Formula	Symmetry	Method	Theoretical band gap [eV]
SrN6	Fddd	HSE06	4.99